DFT results

Ba2Pb2Pa2O11 (Cmmm) | r2SCAN | calculated least direct gap 0.60 eV
SrSiF6 (Fm-3m) | PBE0 | calculated least direct gap 10.07 eV | density 2.76 g/cm³ | energy above competing phases -75 meV/atom